Calculated properties

According to DFT (r2SCAN), In3RuLa8 in P6_3mc has an enthalpy of formation of -0.48 eV atom⁻¹. At the r2SCAN+rVV10 level, CuKIF in P3m1 shows a mh (∥ ab) of 0.76 m_e.